Calculated properties

Zr₂In (P6₃/mmc) by r2SCAN meta-GGA -> bulk modulus 104 GPa
Ni₃InAs (Pmmn) by r2SCAN meta-GGA -> interband imaginary permittivity ε″ at 3 eV 11, interband imaginary permittivity ε″ at 5 eV 9.4